{"compound": "ZnO", "system": "Mo substitutional on Zn (MoZn), charge +3, spin 1/2, about Cs symmetry, nucleus: Mo with 5 O at 1.79 to 2.16 Å, part of the defect and with the most spin", "method": "r2SCAN on HSE06 geometries", "remark": "not checked against measurements", "quadrupole coupling constant e²qQ/h of ⁹⁵Mo [MHz]": -5.05}
{"compound": "tetragonal SrTiO3", "space_group": "I4/mcm", "system": "Mo on Ti's site, charge +1, spin 1/2, about C1 symmetry, nucleus: Mo with 6 O at 1.86 to 2.02 Å, part of the defect and with the most spin", "method": "DD-PBE0 on HSE06 geometries", "remark": "not checked against measurements; some of the distortion may be the host's own", "quadrupole coupling constant e²qQ/h of ⁹⁵Mo [MHz]": -0.31}
{"compound": "bixbyite In₂O₃", "system": "Mo substitutional on In (MoIn), charge +1, spin 1, on the In site with 6 O at a mean 2.19 Å, about C2 symmetry, nucleus: Mo with 6 O at 2.01 to 2.16 Å, part of the defect and with the most spin", "method": "DD-PBE0 on HSE06 geometries", "remark": "not checked against measurements", "quadrupole coupling constant e²qQ/h of ⁹⁵Mo [MHz]": 7.51}